Calculated properties

| Formula | Space group | Functional | Average altermagnetic spin splitting (PBE) [eV] | Largest altermagnetic band splitting calculated with PBE [eV] | Maximum local magnetic moment (PBE) [μ_B] |
|---|---|---|---|---|---|
| MnFeTaO6 | P-421m, No. 113 | PBE, unrelaxed | 0.105 | 0.48 | 3.49 |
| FeSbO4 (iron antimonate) | I41md, No. 109 | PBE, unrelaxed | 0.198 | 0.88 | 3.63 |
| Na2Mn2SbAs | P4mm, No. 99 | PBE, unrelaxed | 0.079 | 0.39 | 3.67 |
| FeNF3 | I41md, No. 109 | PBE, unrelaxed | 0.096 | 0.54 | 3.84 |